Calculated properties

## Ti2Rh intermetallic [I4/mmm, no. 139], -1.2% equibiaxial strain in (001)
LAK results
remark: doubtful: the average over energy may be far from the value at the Fermi level itself, and can even change the other way
density of states N(E) averaged over approximately EF ± 0.2 eV: 0.423 states/eV per atom

## Pt2RhCu3 intermetallic [P4/mmm, no. 123]
DFT-LDA results
density of states N(E) averaged over approximately EF ± 0.2 eV: 1.351 states/eV per atom
max. atomic spin moment ms: 0.000 μ_B

## V3Ru intermetallic [Pm-3n, no. 223], using the V3Co cell parameters
LAK results
remark: doubtful: the average over energy may be far from the value at the Fermi level itself, and can even change the other way
density of states N(E) averaged over approximately EF ± 0.2 eV: 0.719 states/eV per atom

## cadmium antimonide (CdSb2) [I4122, no. 98]
DFT-LDA results
density of states N(E) averaged over approximately EF ± 0.2 eV: 0.125 states/eV per atom
Hill shear modulus: 14.61 GPa
E_VRH: 39.05 GPa
C11: 42.68 GPa
C12: 35.97 GPa
C13: 35.29 GPa

## Ir2NiGa intermetallic [P4/mmm, no. 123]
OFR2 results
density of states N(E) averaged over approximately EF ± 0.2 eV: 0.799 states/eV per atom
⟨vF⟩: 3.304 10⁵ m/s

## rhodium platinum arsenide (RhPtAs) [F-43m, no. 216]
LDA (VWN) results
density of states N(E) averaged over approximately EF ± 0.2 eV: 0.778 states/eV per atom
⟨vF⟩: 3.062 10⁵ m/s

## Ge3C [R3m, no. 160], uniaxially strained by -1.5% along [11-20]
SCAN results
density of states N(E) averaged over approximately EF ± 0.2 eV: 0.127 states/eV per atom

## hafnium zirconium nitride (Hf3ZrN4) [Pmm2, no. 25], using the Hf3TiN4 cell parameters
r2SCAN+rVV10 results
density of states N(E) averaged over approximately EF ± 0.2 eV: 0.245 states/eV per atom

## MoIr2Al intermetallic [P4/mmm, no. 123]
HSE06 hybrid DFT results
density of states N(E) averaged over approximately EF ± 0.2 eV: 0.186 states/eV per atom
⟨vF⟩: 10.37 10⁵ m/s

## tungsten ruthenium nitride (WRuN) [C2/m, no. 12]
r2SCAN+SOC results
density of states N(E) averaged over approximately EF ± 0.2 eV: 0.549 states/eV per atom

## Sc2GeO [P63/mmc, no. 194]
DFT (PBEsol) results
density of states N(E) averaged over approximately EF ± 0.2 eV: 0.465 states/eV per atom
Hill shear modulus: 77.30 GPa
E_VRH: 193.1 GPa
C11: 206.2 GPa
C12: 70.69 GPa
C13: 92.03 GPa

## Zr2S2SeTe [P3m1, no. 156]
DFT-LDA results
density of states N(E) averaged over approximately EF ± 0.2 eV: 0.246 states/eV per atom

## TiCr5 [C2/m], -0.8% biaxial strain in the (010) plane
DFT (PBEsol) results
density of states N(E) averaged over approximately EF ± 0.2 eV: 0.639 states/eV per atom
total energy per atom referenced to zero strain: 1.629 meV atom⁻¹
⟨σ∥⟩ (tension positive): -2.874 GPa

## Hf2ZrVN4 [P4mm]
r2SCAN+SOC results
remark: not the ground state
density of states N(E) averaged over approximately EF ± 0.2 eV: 0.509 states/eV per atom
magnitude of the largest atomic orbital magnetic moment: 0.003 μ_B

## AgLaSn intermetallic [P4/nmm, no. 129]
HSE06 hybrid DFT results
density of states N(E) averaged over approximately EF ± 0.2 eV: 0.243 states/eV per atom

## Ag4Al3 intermetallic [Immm, no. 71], (001) in-plane biaxial strain of +2%, no out-of-plane cell relaxation
HISS results
density of states N(E) averaged over approximately EF ± 0.2 eV: 0.232 states/eV per atom
total energy per atom referenced to zero strain: 7.504 meV atom⁻¹
⟨σ∥⟩ (tension positive): 3.333 GPa

## AgAu [Pmma], on the lattice of PdAu
DFT (PBEsol) results
density of states N(E) averaged over approximately EF ± 0.2 eV: 0.244 states/eV per atom
⟨vF⟩: 12.12 10⁵ m/s

## SrHgSn [P63mc]
r2SCAN+rVV10+SOC results
density of states N(E) averaged over approximately EF ± 0.2 eV: 0.104 states/eV per atom

## indium bismuth selenide (In2BiSe) [R-3m, no. 166]
PBEsol+SOC results
density of states N(E) averaged over approximately EF ± 0.2 eV: 0.414 states/eV per atom
⟨vF⟩: 7.841 10⁵ m/s

## Ti3B2 [P4/mbm]
DFT (PBEsol) results
density of states N(E) averaged over approximately EF ± 0.2 eV: 1.094 states/eV per atom

## HfTiRu2 intermetallic [Fm-3m, no. 225], +1.2% equibiaxial strain in (001)
DFT-LDA results
density of states N(E) averaged over approximately EF ± 0.2 eV: 0.234 states/eV per atom

## Ti3Ru3GeSi2 [P-62m]
r2SCAN meta-GGA results
density of states N(E) averaged over approximately EF ± 0.2 eV: 0.534 states/eV per atom

## ZrTaFe2 [P4/mmm]
HSE06 hybrid DFT results
density of states N(E) averaged over approximately EF ± 0.2 eV: 0.600 states/eV per atom
spin polarization around the Fermi energy: -31.96 %
max. atomic spin moment ms: 2.895 μ_B

## CuAgPb2N2O2 [Pm, no. 6]
PBEsol+D3 results
density of states N(E) averaged over approximately EF ± 0.2 eV: 0.205 states/eV per atom

## Hf2Al [P63/mmc], on the lattice of Nb2Al
HSE06 hybrid DFT results
density of states N(E) averaged over approximately EF ± 0.2 eV: 0.659 states/eV per atom

## CaPt5 intermetallic [P6/mmm, no. 191], using the CePt5 cell parameters
WC results
density of states N(E) averaged over approximately EF ± 0.2 eV: 0.603 states/eV per atom

## SrPdAuSi2 [I-4m2], +2.4% uniaxial strain along [110], other dimensions held
rev-vdW-DF2 results
density of states N(E) averaged over approximately EF ± 0.2 eV: 0.449 states/eV per atom
total energy per atom referenced to zero strain: 4.082 meV atom⁻¹
σ_uniaxial (tensile > 0): 2.827 GPa

## YRh2B2 [Fddd]
OFR2 results
density of states N(E) averaged over approximately EF ± 0.2 eV: 0.422 states/eV per atom

## zirconium gallium nitride (Zr2GaN) [R-3m, no. 166]
PBEsol+SOC results
density of states N(E) averaged over approximately EF ± 0.2 eV: 0.393 states/eV per atom

## WRh [Pmma]
vdW-DF3-opt1 results
density of states N(E) averaged over approximately EF ± 0.2 eV: 0.728 states/eV per atom
⟨vF⟩: 5.287 10⁵ m/s

## TiNi2Al3 [P4/mmm]
DFT (PBEsol) results
density of states N(E) averaged over approximately EF ± 0.2 eV: 0.566 states/eV per atom

## HfTiMoPt intermetallic [P4mm, no. 99]
WC results
density of states N(E) averaged over approximately EF ± 0.2 eV: 0.708 states/eV per atom
⟨vF⟩: 3.548 10⁵ m/s